Calculated properties

Q: What does HSE06 give for an O vacancy with added NH near the interface of amorphous HfO2 on amorphous SiO2 (0.3 Å into the amorphous HfO2 from interface 1) (remark: one site in one model)?
A: The net magnetic moment (spin only) in charge state +1 is 1 μB and the highest Hirshfeld atomic spin density, on N, q = +1 is 0.72 μB.

Q: What does HSE06 give for a regular N atom (as a self-trapping site) near the interface of SiO2 on Si3N4 (3.1 Å into the amorphous Si3N4 from interface 1, at a site bonded to 3 Si) (remark: one site in one model)?
A: The net magnetic moment (spin only) in charge state -2 is 0.00 μB.

Q: What does RPBE-D3(0) on r2SCAN+rVV10 geometries give for the system of one Br atom and a single unsupported 1H-MoS2 sheet without defects (at the transition state for passing through) (remark: bonds of the sheet break open; new bonds form within the sheet; the top may be in a higher spin state)?
A: The magnetic moment from the integrated net spin density is 1 μB.

Task: estimate the HSE06 result for an N vacancy with added O near the Al2SiO5/GaN(0001) interface (1.5 Å into the GaN from interface 1, the Ga face, (0001), of GaN against Al2SiO5) (remark: one site in one model).
Answer: net magnetic moment (spin only) in charge state +1 0.00 μB, distance from the O atom to its nearest bonded neighbor, Ga, in the +1 charge state 1.986 angstrom and IAO charge on the oxygen atom (q = +1) -0.71 e

Q: What does HSE06 give for C on O's site with added H near the interface of amorphous SiO2 on amorphous InGaZnO4 (model 2) (1.9 Å into the amorphous InGaZnO4 from interface 1) (remark: one site in one model)?
A: The net magnetic moment (spin only) in charge state +4 is 1 μB and the highest Hirshfeld atomic spin density, on C, q = +4 is 0.40 μB.

Task: estimate the HSE06 result for an O vacancy with added 2 H near the interface of orthorhombic Hf0.5Zr0.5O2(100) on amorphous SiO2 (1.9 Å into the amorphous SiO2 from interface 1) (remark: one site in one model; the passivant doesn't stay bonded at the defect).
Answer: net magnetic moment (spin only) in charge state -1 1 μB and highest Hirshfeld atomic spin density, on Zr, q = -1 0.59 μB

Task: estimate the HSE06+D3(BJ) result for an S vacancy with added 2 H near the interface of amorphous Al2O3 on monolayer MoS2 (1.5 Å into the monolayer MoS2 from interface 1) (remark: one site in one model).
Answer: net magnetic moment (spin only) in charge state 0 2 μB and highest Hirshfeld atomic spin density, on Mo, q = 0 0.66 μB

Q: What does HSE06 give for Ga-on-Hf substitutional defect near the amorphous HfO2/amorphous In3GaZn2O8 heterointerface (5.8 Å into the amorphous HfO2 from interface 2, at a site bonded to 6 O) (remark: one site in one model)?
A: The net magnetic moment (spin only) in charge state 0 is 1 μB, the distance from the Ga atom to its nearest bonded neighbor, O, in the 0 charge state is 1.867 angstrom, the IAO charge on the gallium atom (q = 0) is 1.05 e and the highest Hirshfeld atomic spin density, on O, q = 0 is 0.79 μB.

Task: estimate the rev-vdW-DF2 on r2SCAN+rVV10 geometries result for one F atom on free-standing monolayer h-BN, six-atom hole of one ring (at the transition state for passing through) (remark: the top is no saddle, but the path's highest minimum).
Answer: magnetic moment from the integrated net spin density 1 μB

Task: estimate the HSE06 result for interstitial hydrogen near the interface of an Al2O3 layer on In-terminated InAs(001) (0.9 Å into the amorphous Al2O3 from interface 2, the lower cation-terminated (001) face of InAs against Al2O3, bonded to 1 O at charge +1, bonded to 1 Al at charge -1) (remark: one site in one model).
Answer: net magnetic moment (spin only) in charge state +1 0.00 μB, distance from the H atom to its nearest bonded neighbor, O, in the +1 charge state 0.984 angstrom and IAO charge on the hydrogen atom (q = +1) 0.38 e

Task: estimate the HSE06 result for interstitial O near the a-Al2O3/a-In3GaZn2O8 interface (2.4 Å into the amorphous In3GaZn2O8 from interface 1, bonded to 2 Ga + 1 O at charge +2, bonded to 2 Ga + 1 Zn at charge -2) (remark: one site in one model).
Answer: net magnetic moment (spin only) in charge state +2 0.00 μB, shortest bond length of the O atom, to O, charge state +2 1.425 angstrom and IAO charge on the oxygen atom (q = +2) -0.42 e

Q: What does HSE06 give for interstitial O near the interface of SiO2 on 4H-SiC(1-100) (0.0 Å into the 4H-SiC from interface 2, bonded to 1 C + 1 Si at charge +1, bonded to 2 Si at charge -2) (remark: one site in one model; the defect moves or rebonds away from this site)?
A: The net magnetic moment (spin only) in charge state -2 is 0.00 μB, the distance from the O atom to its nearest bonded neighbor, Si, in the -2 charge state is 1.601 angstrom and the IAO charge on the oxygen atom (q = -2) is -0.91 e.

Q: What does HSE06 give for interstitial H at the interfaces of Si3N4 on both polar surfaces of Al0.25Ga0.75N (2.0 Å into the Al0.25Ga0.75N from interface 2, the N face, (000-1), of Al0.25Ga0.75N against Si3N4, bonded to 1 N at charge +1, bonded to 3 Al at charge -1) (remark: one site in one model)?
A: The net magnetic moment (spin only) in charge state -1 is 0.00 μB, the distance from the H atom to its nearest bonded neighbor, Al, in the -1 charge state is 1.662 angstrom and the IAO charge on the hydrogen atom (q = -1) is -0.29 e.

Task: estimate the HSE06 result for Ga on As's site near the interface of pseudomorphic In0.5Ga0.5As on InP(001) (9.6 Å into the In0.5Ga0.5As from interface 2, at a site bonded to 2 Ga + 2 In) (remark: one site in one model).
Answer: net magnetic moment (spin only) in charge state -2 0.00 μB, shortest bond length of the Ga atom, to Ga, charge state -2 2.395 angstrom and IAO charge on the gallium atom (q = -2) -0.46 e

Task: estimate the HSE06 result for V_O near the Al2O3/In0.5Ga0.5As(001) interface (As-terminated In0.5Ga0.5As) (1.3 Å into the amorphous Al2O3 from interface 2, the lower As-terminated (001) face of In0.5Ga0.5As against Al2O3, at a site bonded to 3 Al) (remark: one site in one model).
Answer: net magnetic moment (spin only) in charge state 0 0.00 μB and shortest Al–Al internuclear distance across the vacancy with defect charge q = 0 2.96 angstrom

Task: estimate the HSE06 result for the (V_O + H) complex near the SiO2/Si0.75Ge0.25(001) interface with Si0.75Ge0.25 coherently strained to Si (1.8 Å into the amorphous SiO2 from interface 1) (remark: one site in one model; its depth differs with its charge).
Answer: net magnetic moment (spin only) in charge state -1 0.00 μB, distance from the H atom to its nearest bonded neighbor, Si, in the -1 charge state 1.462 angstrom and IAO charge on the hydrogen atom (q = -1) -0.20 e

Task: estimate the HSE06 result for W interstitial inside the layer of free-standing monolayer 2H-WTe2 (remark: the spin is unsure; such sites, shapes and spins missed their lab check).
Answer: total spin moment, charge state -2 2 μB

Task: estimate the HSE06 result for Si at the Ge site of monolayer GeSe in its puckered, phosphorene-type phase (free-standing) (remark: such sites, shapes and spins missed their lab check).
Answer: total spin moment, charge state 0 0.0 μB, separation between the Si atom and its closest neighbour, Se, for q = 0 2.42 angstrom, Bader charge of Si for the defect in charge state 0 1.00 e, total spin moment, charge state -1 1 μB, separation between the Si atom and its closest neighbour, Se, for q = -1 2.25 angstrom and Bader charge of Si for the defect in charge state -1 1.51 e

Task: estimate the HSE06 result for interstitial C near the interface of HfO2/SiO2 on Si(001) (model 2) (0.1 Å into the amorphous SiO2 from interface 3, the second interface of SiO2 with HfO2, bonded to 2 O + 1 Si at charge +2, bonded to 1 Hf + 1 O + 1 Si at charge -1) (remark: one site in one model).
Answer: net magnetic moment (spin only) in charge state +2 0.00 μB, distance from the C atom to its nearest bonded neighbor, O, in the +2 charge state 1.253 angstrom and IAO charge on the carbon atom (q = +2) 0.31 e

Q: What does r2SCAN+rVV10 give for one S atom on a suspended h-BN monolayer with an SW defect (the relaxed defect's two sides differ, and one is called the upper, at the transition state for passing through) (remark: bonds of the sheet break open; new bonds form within the sheet; leaves out a step that changes one of the sheet's bonds; the atom heals the defect)?
A: The magnetic moment from the integrated net spin density is 0.00 μB.

Task: estimate the HSE06 result for interstitial H near the a-La2O3/a-SiO2 interface (3.1 Å into the amorphous La2O3 from interface 1, bonded to 1 La + 1 O at charge +1, bonded to 3 La at charge -1) (remark: one site in one model).
Answer: net magnetic moment (spin only) in charge state +1 0.00 μB, distance from the H atom to its nearest bonded neighbor, O, in the +1 charge state 0.966 angstrom and IAO charge on the hydrogen atom (q = +1) 0.35 e

Q: What does HSE06 give for H_i near the SiO2/GaN(1-100) interface (1.3 Å into the GaN from interface 2, bonded to 1 N at charge +1, bonded to 3 Ga at charge -1) (remark: one site in one model; the H stays a proton, with its electrons on the stack's own atoms)?
A: The net magnetic moment (spin only) in charge state 0 is 1 μB, the distance from the H atom to its nearest bonded neighbor, N, in the 0 charge state is 1.012 angstrom, the IAO charge on the hydrogen atom (q = 0) is 0.30 e and the highest Hirshfeld atomic spin density, on Ga, q = 0 is 0.48 μB.

Q: What does r2SCAN give for an extra Ge atom in hydrogenated amorphous silicon carbide (SiC:H) with 42% H (charge 0, mean over cells) (remark: the glass is a bond-switching model)?
A: The total magnetic moment at the transition state of migration is 0.0 μB, the distance between Ge and the closest neighboring atom in the activated state of migration is 1.87 angstrom and the transition-state strain energy of the glass matrix for migration is 0.94 eV.

Q: What does HSE06 give for an As vacancy near the interface of pseudomorphic Al0.25Ga0.75As on GaAs(001) (7.8 Å into the Al0.25Ga0.75As from interface 2, at a site bonded to 1 Al + 3 Ga) (remark: one site in one model)?
A: The net magnetic moment (spin only) in charge state 0 is 1 μB, the shortest Al–Ga separation across the vacancy, charge state 0 is 3.01 angstrom and the highest Hirshfeld atomic spin density, on Ga, q = 0 is 0.23 μB.

Task: estimate the HSE06 result for Al_Si near the interface of the SiO2-capped polar faces of Al0.25Ga0.75N (5.7 Å into the amorphous SiO2 from interface 2, the N face, (000-1), of Al0.25Ga0.75N against SiO2, at a site bonded to 4 O) (remark: one site in one model).
Answer: net magnetic moment (spin only) in charge state 0 1 μB, distance from the Al atom to its nearest bonded neighbor, O, in the 0 charge state 1.700 angstrom, IAO charge on the aluminum atom (q = 0) 1.43 e and highest Hirshfeld atomic spin density, on O, q = 0 0.62 μB

Task: estimate the HSE06 result for the •Si≡N3 defect near the Si3N4/GaN(1-100) interface (4.5 Å into the amorphous Si3N4 from interface 1) (remark: one site in one model).
Answer: net magnetic moment (spin only) in charge state -1 0.00 μB, distance from the Si atom to its nearest bonded neighbor, N, in the -1 charge state 1.762 angstrom and IAO charge on the silicon atom (q = -1) 0.66 e

Q: What does HSE06 give for Zn substitutional at the S site of freestanding single-layer 2H-MoS2 (remark: such sites, shapes and spins missed their lab check)?
A: The total spin moment, charge state -1 is 1 μB, the separation between the Zn atom and its closest neighbour, Mo, for q = -1 is 2.57 angstrom and the Bader charge of Zn for the defect in charge state -1 is 0.38 e.

Task: estimate the HSE06 result for Fe adatom on free-standing monolayer 2H-MoTe2 (remark: the same atoms are lower as another defect; such sites, shapes and spins missed their lab check).
Answer: total spin moment, charge state +1 3 μB, separation between the Fe atom and its closest neighbour, Te, for q = +1 2.59 angstrom, elevation of the iron atom above the sheet's outer plane of atoms with charge +1 1.50 angstrom, Bader charge of Fe for the defect in charge state +1 0.54 e, separation between the Fe atom and its closest neighbour, Te, for q = 0 2.61 angstrom and elevation of the iron atom above the sheet's outer plane of atoms with charge 0 1.56 angstrom

Task: estimate the r2SCAN+rVV10 result for one Ar atom on free-standing graphene with a divacancy whose 4 rim atoms each carry one H (in its physisorption well).
Answer: magnetic moment from the integrated net spin density 0.00 μB

Task: estimate the HSE06 result for a freestanding 2H-phase WS2 monolayer with one S atom replaced by C under 2% in-plane biaxial compression (remark: such sites, shapes and spins missed their lab check).
Answer: total spin moment, charge state 0 0.0 μB, separation between the C atom and its closest neighbour, W, for q = 0 2.00 angstrom, Bader charge of C for the defect in charge state 0 -1.00 e, total spin moment, charge state -1 1 μB, separation between the C atom and its closest neighbour, W, for q = -1 2.04 angstrom and Bader charge of C for the defect in charge state -1 -1.05 e

Q: What does HSE06 give for a near-interfacial V_Si center in a Si3N4-on-Si(111) stack (3.7 Å into the Si from interface 1, at a site bonded to 4 Si) (remark: one site in one model; the defect moves or rebonds away from this site)?
A: The net magnetic moment (spin only) in charge state -2 is 0.00 μB and the shortest Si–Si internuclear distance across the vacancy with defect charge q = -2 is 3.40 angstrom.

Task: estimate the HSE06 result for interstitial H near the a-HfO2/a-In2O3 interface (2.1 Å into the amorphous HfO2 from interface 1, bonded to 1 O at charge +1, bonded to 2 Hf + 1 In at charge -1) (remark: one site in one model).
Answer: net magnetic moment (spin only) in charge state +1 0.00 μB, distance from the H atom to its nearest bonded neighbor, O, in the +1 charge state 0.982 angstrom and IAO charge on the hydrogen atom (q = +1) 0.37 e